| Formula | Case | Theory | Remark | ¹⁷O quadrupole coupling C_Q (eQV_zz/h) [MHz] |
|---|---|---|---|---|
| amorphous InGaZnO4 | O atom (bonded to 1 Ga and 3 Zn; 3.25 Å from the defect) at interstitial H (charge -1; as a hydroxyl; nearest metals Zn at 2.5 Å, Ga at 2.7 Å, Zn at 2.7 Å, In at 2.8 Å and Zn at 2.8 Å) | LAK on r2SCAN geometries | such values missed their lab check; a learned potential made the glass; metals trap two of the electrons, and in HSE06 such forms are almost never as stable as charge +1; includes a lasting rearrangement of the glass | 3.28 |